When the reaction GeH3SiH3(g) → GeH3* + SiH3* (dissociative adsorption; GeH3 goes to the Si adatom and SiH3 to the Si rest atom) at an adatom and the nearest rest atom (bare Si and bare Si) on clean Si(111)-2×2 with adatoms (1.54 nm² cell) is calculated with transition-state theory on rev-vdW-DF2//r2SCAN+rVV10 (remark: r2SCAN+rVV10 missed its lab check on barriers), the log10 of the rate constant of crossing the barrier in s⁻¹ (from the adsorbed state, 800 °C) is 9.2 and the log10 of the rate constant of crossing the barrier in s⁻¹ (from the adsorbed state, 1000 °C) is 9.6. We ran transition-state theory on HSE06-D3(BJ)//r2SCAN+rVV10 with a CCSD(T) cluster correction on the etch step (*O)2Si(OH)2 + H2O(g) + H2O(g) → (*O)Si(OH)3 + *OH + H2O(g) (H2O breaking the Si-O back bond, with a second H2O as the proton's relay; once the site has reacted with 1 H2O) on α-cristobalite SiO$_{2}$ (101) slab, NH$_{2}$ coverage 4.9 nm⁻² (in-plane cell area of 1.63 nm²) (remark: r2SCAN+rVV10 missed its lab check on barriers; a higher saddle may lie on the way; a lower path may exist; the surface is metastable, as it has a lower form) and found that its log10 of the rate constant of crossing the barrier in s⁻¹ (from the adsorbed state, 25 °C) is -8.8, its log10 of the rate constant of crossing the barrier in s⁻¹ (from the adsorbed state, 250 °C) is -0.6 and its log10 of the rate constant of crossing the barrier in s⁻¹ (from the adsorbed state, 600 °C) is 3.7. When the etch step (*Ge)2(*GeH)Ge(SH) + HF(g) + H2O(g) → (*Ge)2GeF(SH) + *GeH2 + H2O(g) (HF breaking the Ge-Ge dimer bond, with H2O as the proton's relay) on Ge(100)-(2×1) bearing one H and one SH per dimer, with the SH groups lined up along one side of the row (initial geometry of the site Ge: Ge–S 2.26 Å, Ge–Ge 2.45, 2.46 and 2.50 Å, 1.28 nm² in-plane cell) is calculated with transition-state theory on RPBE//r2SCAN+rVV10 (remark: r2SCAN+rVV10 missed its lab check on barriers), the log10 of the rate constant of crossing the barrier in s⁻¹ (from the adsorbed state, 25 °C) is -16.6 and the log10 of the rate constant of crossing the barrier in s⁻¹ (from the adsorbed state, 250 °C) is -4.6. We ran transition-state theory on r2SCAN+rVV10 on the reaction N-WCl4* + NH3 + NH3 → N-WCl3(NH2)* + NH3·HCl (co-reactant's ligand exchange; following N-H* + WCl5 → N-WCl4* + HCl; the grafted W is bonded to one N of the surface; one surface proton has also moved) on β-Si$_{3}$N$_{4}$(0001), surface coverage 6.0 NH$_{2}$ nm⁻² and 6.0 NH nm⁻² (surface supercell of 1.50 nm²) (remark: this method missed its lab check on barriers; the products lie above the transition state) and found that its log10 of the rate constant of crossing the barrier in s⁻¹ (from the adsorbed state, 100 °C) is -2.8, its log10 of the rate constant of crossing the barrier in s⁻¹ (from the adsorbed state, 200 °C) is 0.4, its log10 of the rate constant of crossing the barrier in s⁻¹ (from the adsorbed state, 300 °C) is 2.4 and its log10 of the rate constant of crossing the barrier in s⁻¹ (from the adsorbed state, 400 °C) is 3.9. We ran transition-state theory on RPBE//r2SCAN+rVV10 on the reaction F* + H* → HF(g) (recombinative desorption) at two top atoms that face each other across a trough (Ge-F and Sn-H) on otherwise H-passivated Ge(110) surface (surface supercell of 1.36 nm²) (remark: r2SCAN+rVV10 missed its lab check on barriers; the products lie above the transition state) and found that its log10 of the rate constant of crossing the barrier in s⁻¹ (300 °C) is 4.3, its log10 of the rate constant of crossing the barrier in s⁻¹ (400 °C) is 5.6 and its log10 of the rate constant of crossing the barrier in s⁻¹ (500 °C) is 6.5. When the reaction O-H* + NiCp2 → O-Ni(C5H5)* + CpH (first ligand exchange) on hydroxylated alpha-Al$_{2}$O$_{3}$ (0001) surface with 15.3 bridging OH groups per square nanometre (surface supercell of 1.37 nm²) is calculated with transition-state theory on ωB97M-V//r2SCAN+rVV10 (remark: r2SCAN+rVV10 missed its lab check on barriers), the log10 of the rate constant of crossing the barrier in s⁻¹ (from the adsorbed state, 100 °C) is -12.1, the log10 of the rate constant of crossing the barrier in s⁻¹ (from the adsorbed state, 200 °C) is -6.8, the log10 of the rate constant of crossing the barrier in s⁻¹ (from the adsorbed state, 300 °C) is -3.3 and the log10 of the rate constant of crossing the barrier in s⁻¹ (from the adsorbed state, 400 °C) is -0.8. When the reaction SiHCl* → SiCl* + H* (decomposition of an adsorbed fragment; the group's H moves to a surface Si atom that is two bonds from its site) bridging the two atoms of one dimer (Si and Si) on otherwise clean Si$_{0.5}$Ge$_{0.5}$(001)-(2×1) coherently strained to Si (−2.0% strain) (surface supercell of 2.36 nm²) is calculated with transition-state theory on RPBE//r2SCAN+rVV10 (remark: r2SCAN+rVV10 missed its lab check on barriers; one random arrangement of the alloy), the log10 of the rate constant of crossing the barrier in s⁻¹ (400 °C) is 5.2, the log10 of the rate constant of crossing the barrier in s⁻¹ (600 °C) is 7.0, the log10 of the rate constant of crossing the barrier in s⁻¹ (800 °C) is 8.2 and the log10 of the rate constant of crossing the barrier in s⁻¹ (1000 °C) is 9.0. We ran transition-state theory on rev-vdW-DF2//r2SCAN+rVV10 on the ligand transfer F* + AlH(CH3)2 → H* + AlF(CH3)2, which hands H to a top Hf atom (originally bonded to 6 F) on HfF$_{4}$(100) slab (cell area 1.52 nm²) (remark: r2SCAN+rVV10 missed its lab check on barriers; a higher saddle may lie on the way; a lower path may exist; the products lie above the transition state) and found that its log10 of the rate constant of crossing the barrier in s⁻¹ (from the adsorbed state, 150 °C) is 6.2, its log10 of the rate constant of crossing the barrier in s⁻¹ (from the adsorbed state, 250 °C) is 7.4 and its log10 of the rate constant of crossing the barrier in s⁻¹ (from the adsorbed state, 350 °C) is 8.2. We ran transition-state theory on ωB97M-V//r2SCAN+rVV10 on the reaction O-H* + O-SnBr3* → (O)2SnBr2* + HBr (later ligand exchange; following O-H* + SnBr4 → O-SnBr3* + HBr; the grafted Sn is bonded to one O and one OH of the surface) on hydroxylated rutile SnO2(110), with 4.7 terminal OH and 4.7 bridging OH per nm² (1.29 nm² cell) (remark: r2SCAN+rVV10 missed its lab check on barriers; sensitive to the slab's thickness; the products lie above the transition state) and found that its log10 of the rate constant of crossing the barrier in s⁻¹ (100 °C) is -0.5, its log10 of the rate constant of crossing the barrier in s⁻¹ (200 °C) is 2.5, its log10 of the rate constant of crossing the barrier in s⁻¹ (300 °C) is 4.5 and its log10 of the rate constant of crossing the barrier in s⁻¹ (400 °C) is 5.9. When the reaction OH* → O* + H* (decomposition of an adsorbed fragment; the group's H moves to a surface N atom that is three or more bonds from its site, and its O atom bonds to a surface In atom that is two bonds from its site) at two bonded surface atoms (In-OH and N-H) on otherwise clean InN(10-10) surface (surface supercell of 1.61 nm²) is calculated with transition-state theory on r2SCAN+rVV10 (remark: this method missed its lab check on barriers), the log10 of the rate constant of crossing the barrier in s⁻¹ (400 °C) is 5.4, the log10 of the rate constant of crossing the barrier in s⁻¹ (550 °C) is 6.6 and the log10 of the rate constant of crossing the barrier in s⁻¹ (700 °C) is 7.4. When the reaction MoF6 → MoF5* + F* (dissociative adsorption) on unpassivated Cu(111) surface (surface supercell of 0.88 nm²) is calculated with transition-state theory on rev-vdW-DF2//r2SCAN+rVV10 (remark: r2SCAN+rVV10 missed its lab check on barriers; a higher saddle may lie on the way; its electronic state is in doubt; the path was followed in a higher electronic state), the log10 of the rate constant of crossing the barrier in s⁻¹ (from the adsorbed state, 300 °C) is 1.9 and the log10 of the rate constant of crossing the barrier in s⁻¹ (from the adsorbed state, 400 °C) is 3.4.